Simulation summary

crystal & symmetry & method & enthalpy of formation [eV atom⁻¹] \\
\hline
Lu₃C₂ & P-3m1 & HSE06 & -0.44 \\
AlNiPt₂ & P4/mmm & r²SCAN & -0.69 \\
PtCaGe & Imm2 & SevenNet-0 (machine-learned potential) & -0.94 \\
AlAuTa & P-62m & PBEsol & -0.12 \\
Sn₂Pb₂Se₂TeS & Pmm2 & PBEsol & -0.43 \\
In₃ZnSbTe₄ & P1 & PBEsol & -0.26 \\
RbKPtH2 & R3m & PBEsol & -0.26 \\
Pt₂HfGe₃ & Pm & r²SCAN & -0.35 \\
BiGaO₄ & Cmmm & LDA & -1.50 \\
Al₂Pt₂YMg & P-3m1 & r2SCAN+rVV10 & -1.05 \\
ZrHfB₄ & Pmmm & mBEEF & -1.02 \\
Mg₃SSe₂ & Immm & BEEF-vdW & -1.33 \\